Computed values

## YScIn2N4 in I-4m2, (100) surface, 7.1 Å film
N12-SX results
calculated min. direct gap: 2.054 eV

## KLaIn2Cl6 in R3, neutral vacancy on the chlorine sublattice (site 1 of 2), 30-atom cell, μi = μi(pure element)
DFT-LDA results
remark: doubtful: it includes the strain energy of another functional's geometry
formation energy E_f: 4.36 eV

## Sc3Ni2In4 in P-6, neutral vacancy on the nickel sublattice (9-fold site), calculated in a cell of 27 atoms
r2SCAN meta-GGA results
average nearest-neighbor outward relaxation at the defect site: -0.003 Å
largest displacement of a host atom: 0.063 Å

## In3Al5PAs7 in Cm, Si substituting for Al (site 2 of 5), 1 in 15
r2SCAN meta-GGA results
cell length a: 7.128 Å
lattice constant b: 4.112 Å
c-axis lattice parameter: 26.97 Å
average distance from the dopant site to its 4 nearest neighbors: 2.447 Å
relative change in mean atomic volume: 0.229 %

## (010)-oriented TiMo8 surface in C2/m, 6.6 Å thick layer
HSE06 hybrid DFT results
calculated energy band gap: 0.00 eV

## TaW2Mo in Fm-3m, neutral vacancy on the molybdenum sublattice, 32-atom cell, μi = μi(pure element)
AM05 results
remark: doubtful: it includes the strain energy of another functional's geometry
formation energy E_f: 5.51 eV

## Sr2Mg4SnGe3 in P-4m2, neutral vacancy on the magnesium sublattice (site 3 of 3), calculated in a cell of 30 atoms
rev-vdW-DF2 results
density of electronic states g(E) within roughly 0.4 eV on either side of the Fermi level: 0.314 states/eV per atom

## (0001)-oriented Rh2Pt surface in P-3m1, 13.2 Å thick layer
WC results
density of electronic states g(E) within roughly 0.2 eV on either side of the Fermi level: 1.759 states/eV per atom

## NbRh2Pt in P4/mmm, tantalum incorporated on the niobium sublattice, 1 in every 8 substituted
r²SCAN+SOC results
density of electronic states g(E) within roughly 0.4 eV on either side of the Fermi level: 0.555 states/eV per atom

## (010)-oriented NaO2Br surface in P2_1/c, 5.7 Å thick layer
DFT (PBEsol) results
specific surface energy: 0.17 J/m²

## (100)-oriented Mn2Fe3 surface in C2/m, 11.5 Å thick layer
DFT (PBEsol) results
density of electronic states g(E) within roughly 0.2 eV on either side of the Fermi level: 1.199 states/eV per atom
spin polarization around the Fermi energy: 39.47 %

## (101)-oriented Y3Ge2 surface in P4/mbm, 3.7 Å thick layer
HSE06 hybrid DFT results
calculated energy band gap: 0.00 eV

## Pb2Sn2Se2STe in Amm2
r²SCAN+rVV10 results
mh* (harmonic average over directions): 0.146 m_0

## NiBi2F8 in C2/m, two-dimensional crystal, number of layers: 1
BEEF-vdW results
remark: not the ground state; doubtful: it includes the strain energy of another functional's geometry
formation energy per atom: -2.21 eV/atom

## BaSr2Y3Ag3In3 in Imm2
HSE12 results
calculated energy band gap: 0.00 eV

## Ca2IrInN in P4/mmm, manganese incorporated on the iridium sublattice, 1 in every 6 substituted
HSE06 hybrid DFT results
remark: doubtful
total magnetic moment per cell: 3.959 μ_B